Computed values

Formula; Space group; System; experiment; Theory; Remark; Computed band gap [eV]
HfAgZn; P4/nmm; -; -; OFR2; -; 0.0
HfRhCuAl; F4̄3m; -; -; MS0; -; 0.0
cesium hexafluoroaurate; R3̄; -; -; r2SCAN+D3(BJ)-ATM; -; 2.9
SrHfSb; I4/mmm; -; -; LDA; -; 0.0
Ni₄TeS₃; Pm; +1.5% uniaxial strain along [100]; -; rVV10; -; 0.0
SnSi₅; Imm2; -; -; HSE06; -; 0.8
RbK₄AuP₂; R3̄m; -; -; LDA; -; 1.2
Ba2LaNbO6; C2/m; +2% uniaxial strain along [100]; -; AM05; -; 3.1
Li₂SiS₃; Cmc2₁; at 6 GPa; -; GW (G₀W₀@HSE06); -; 5.1
BaMg₃; P6₃/mmc; -; -; mBEEF; -; 0.0
CuAl2-type AgIn₂; -; -; band gap = 0 eV (C16, a metal, no gap); BEEF-vdW; -; 0.0
WInO₄; Cmmm; +2% biaxial strain in the (001) plane; -; LDA; -; 0.0
GeSi3C4; P-4m2; -; -; HSE06; -; 2.3
YHf₂NbO₈; I4̄; on the lattice of ScHf2NbO8; -; TPSSh; -; 4.5
AuAlSeS; P1̄; -; -; DD-RSH-CAM; -; 1.8
YAuInGa₄; P4/mmm; -; -; MS1; -; 0.0
SrAlF₆; Fm3̄m; +2.4% biaxial strain in the (001) plane; -; r2SCAN; -; 0.0
In₄SeS₃; Cm; -; -; r2SCAN+D3(BJ); -; 1.1
CuCoS₂; P2₁/m; -; -; r2SCANh; -; 1.2
In₃GaP₂Sb₂; C2; +3% biaxial strain in the (100) plane; -; MN15; doubtful: the run may have ended in a false, metastable or unconverged electronic or spin state; 0.3
W₂Re₂TeSSe₆; Pm; -; -; rVV10; -; 0.0
CdHg2ZnTe4; P-4m2; -; -; B1WC; -; 0.7
CaBi₂O₆; P3̄1m; -; -; HSE06; -; 2.8
Sr₄GeS₅; I4; at 4 GPa; -; HSE06; -; 2.8